| Formula | Space group | System | Functional | Remark | Substitution energy E_sub [eV] |
|---|---|---|---|---|---|
| InGa3As4 | P-43m | Mg substituting for In, 1 in 4 | DFT-LDA | doubtful: it includes the strain energy of another functional's geometry | 0.0 |
| SnSi3Ge4 | P-43m | Sb substituting for Sn, 1 in 4 | r2SCAN meta-GGA | - | 0.7 |